Compound & Symmetry & Case & Theory & Remark & E$_{surf}$ [J m⁻²] \\
\hline
BaRhPd$_2$Ga$_4$ & R-3m, rhombohedral & (11-20) surface plane, 4.2 Å thin film & r2SCAN meta-GGA & - & 0.99 \\
Ti$_5$NbAl$_6$ & Immm, orthorhombic & (001) surface plane, 11.9 Å thin film & GGA-PBEsol & - & 1.79 \\
W$_5$Ag$_2$ & C2/m, monoclinic & (110) surface plane, 4.4 Å thin film & r2SCAN+SOC & doubtful: it includes the strain energy of another functional's geometry & 2.80 \\
Cr$_2$Co & I4/mmm, tetragonal & (101) surface plane, 9.4 Å thin film & GGA-PBEsol & - & 3.57 \\
SnNi$_2$Se$_3$ & P-3m1, trigonal & (0001) surface plane, 15.2 Å thin film & WC & doubtful: it includes the strain energy of another functional's geometry & 0.36 \\
Zr$_3$Au & P4/mmm, tetragonal & (110) surface plane, 11.3 Å thin film & PET-OMAD-S (machine-learned potential) & - & 1.51 \\
Zr$_4$N & Cmce, orthorhombic & (110) surface plane, 11.1 Å thin film & PET-OMat-S (machine-learned potential) & - & 1.92 \\
Hf2Ir & I4/mmm & (001) surface, 10.4 Å film & r2SCAN meta-GGA & - & 2.22 \\
Ti$_6$CoCu$_5$ & C2/m, monoclinic & (001) surface plane, 12.6 Å thin film & DFT-LDA & doubtful: it includes the strain energy of another functional's geometry & 2.32 \\
Nb$_2$Au$_3$ & I4/mmm, tetragonal & (110) surface plane, 8.1 Å thin film & r2SCAN meta-GGA & - & 1.71 \\
Sc5BiSe4 & Immm & (001) surface, 9.7 Å film & r2SCAN+SOC & - & 0.91 \\
CoCu$_2$ & P2/m, monoclinic & (001) surface plane, 12.3 Å thin film & r2SCAN meta-GGA & - & 1.92 \\